When an isolated neutral Mg–Re atom pair (head-on approach along the lowest potential curve found, at the stated c.m. energy) is calculated with scalar-relativistic Hartree-Fock (remark: not checked against measurements; lacks spin-orbit coupling, which matters here), the distance of closest approach (at 1 eV) is 2.575 Å, the distance of closest approach (at 3 eV) is 2.113 Å, the distance of closest approach (at 10 eV) is 1.684 Å, the distance of closest approach (at 30 eV) is 1.340 Å and the distance of closest approach (at 100 eV) is 1.032 Å.